With transition-state theory on r2SCAN+rVV10, we obtain for the reaction Ru(tmm)(CO)3 → Ru(tmm)(CO)2* + CO* (Ru(tmm)(CO)3 = tricarbonyl(trimethylenemethane)ruthenium) at a full inhibitor layer of thiophene (bound by thiophene → C4H4S*; 2.5 per nm²), less one molecule per cell, on bare Ru(0001) (1.57 nm² cell, gas at 10 Pa) (remark: not checked against measurements; from a constrained structure, not a true saddle; the inhibitors move aside, over an unknown barrier; the top may be a constrained point on the way into the layer; with estimated vibrations) a log10 of the first-order pre-exponential factor for reaction of the adsorbed species in s⁻¹ at 250 °C of 12.8 and a log10 of the first-order rate constant for reaction of the adsorbed species, in s⁻¹, at 250 °C of 9.0.
With transition-state theory on r2SCAN+rVV10, we obtain for the reaction aniline → C6H6N(CH3)* + H* (in which the surface's O-C bond parts, with what it took from the surface in brackets) on α-cristobalite SiO2(101) with 4.9 OCH3 per nm² (1.63 nm² cell, gas at 10 Pa) (remark: this method missed its lab check on sticking probabilities; with estimated vibrations) a log10 of the first-order pre-exponential factor for reaction of the adsorbed species in s⁻¹ at 250 °C of 10.5 and a log10 of the first-order rate constant for reaction of the adsorbed species, in s⁻¹, at 250 °C of -15.8.
With transition-state theory on r2SCAN+rVV10, we obtain for the reaction MoO2Cl2 → MoO2Cl* + Cl* at a full inhibitor layer of 3-hexyne (bound by hexyne → C6H9* + ½ H2; 3.4 per nm²) on clean (110) surface of tungsten (1.48 nm² surface unit cell, gas-phase pressure of 10 Pa) (remark: not checked against measurements; from a constrained structure, not a true saddle; the top may be a constrained point on the way into the layer; with estimated vibrations) a log10 of the first-order pre-exponential factor for reaction of the adsorbed species in s⁻¹ at 400 °C of 12.2 and a log10 of the first-order rate constant for reaction of the adsorbed species, in s⁻¹, at 400 °C of 8.2.